First-principles data

Task: estimate the r2SCAN result for trigonal CaZn$_7$O$_8$ (P3m1, No. 156).
Answer: fully quasi-harmonic mean linear thermal expansivity at room temperature computed with r2SCAN 4.4 ppm/K, fraction of the positive contribution to thermal expansion canceled by modes with negative Grüneisen parameters at room temperature (r2SCAN) 31 % and lowest axial thermal expansion coefficient α$_{min}$ at room temperature from r²SCAN 3.7 ppm/K

Task: estimate the r2SCAN result for orthorhombic LuNiCd$_5$ (Cmcm, No. 63).
Answer: fully quasi-harmonic mean linear thermal expansivity at room temperature computed with r2SCAN 23.5 ppm/K and r2SCAN phonon-mode CTE compensation ratio −α$_{neg}$/α$_{pos}$ at room temperature 0.0 %

Task: estimate the r2SCAN, fully quasi-harmonic result for SrS3 (P-421m).
Answer: fully quasi-harmonic mean linear thermal expansivity at room temperature computed with r2SCAN 27.7 ppm/K